ZrFeIr2Pt2 in #139 | r²SCAN | E_f -0.69 eV/atom
PI3 in #160 | HSE06+D3 | E_f -0.03 eV/atom [expt.: PI3 (P63): formation enthalpy = -10.9 kcal/mol (298 K, relative to white phosphorus)]
Na2ZnH4 in #11 | r²SCAN | E_f -0.23 eV/atom
LiN3 in C2/m | r²SCAN | E_f -0.17 eV/atom [expt.: formation enthalpy = 10.8 kJ/mol, or 0.028 eV/atom (298 K)]